DFT results

| compound | symmetry | functional | remark | result |
|---|---|---|---|---|
| N₃NbTa₂ | P6̄m2, no. 187 | r2SCAN | - | K_0 352 GPa |
| FeN₂Re | P6̄m2, no. 187 | r2SCAN, by a search for non-collinear orders | - | net magnetisation with non-collinear spins allowed 3.18 μB per formula unit |
| Bi2MgHfO6 | R3 | r2SCAN | - | volume 13.5 Å³ per atom |
| F₆PbPd | R3̄, no. 148 | PBEsol | - | magnetization M 0.00 μ_B/atom |
| Pb₂PtSr₅ | Fmmm, no. 69 | r2SCAN | - | density 6.04 g/cm³; cohesive energy per atom 3.25 eV per atom |
| Cs₂Pd₃Te₄ | Fmmm, no. 69 | r2SCAN | - | volume 34.5 Å³ per atom |
| Mn₄NaP₃ | I4mm, no. 107 | r2SCAN | - | maximum local moment m_max 3.73 Bohr magnetons; net magnetization 0.00 T; energy change from FM to the most stable non-FM ordering -278 meV per magnetic atom |
| KPmF4 | P4/mmm | r2SCAN | 4f moments left out | magnetization M 0.00 μ_B/atom |
| B₄C₃Mo₃Re₂ | P6̄m2, no. 187 | r2SCAN | - | enthalpy of formation -0.23 eV per atom |
| AlAuS₂ | P6₃/mmc, no. 194 | r2SCAN | - | magnetization M 0.00 μ_B/atom |
| Li₂SnTe₄Tl₂ | Fmm2, no. 42 | derived from G0W0@HSE06 | - | one-shot GW bandgap correction ΔE_g on top of HSE06 0.44 eV |
| S₅Sc₃Tm₂ | R3̄m, no. 166 | PBE | 4f moments left out | magnetization M 0.00 μ_B/atom |
| F₅IPb₂Sn | Cm, no. 8 | r2SCAN | - | magnetization M 0.00 μ_B/atom |
| Mg2Ni3O5 | C2/m | r2SCAN | - | density 5.52 g/cm³; cohesive energy per atom 5.04 eV per atom |
| Al₄Ce₃Si₆ | P3̄m1, no. 164 | r2SCAN | the magnetic order is undecided | maximum local moment m_max 0.99 Bohr magnetons; net magnetization 0.13 T; unsigned degree of spin polarisation at E_F 21 % |
| AcCuH₆Sr | I4mm, no. 107 | r2SCANh | - | magnetization M 0.00 μ_B/atom |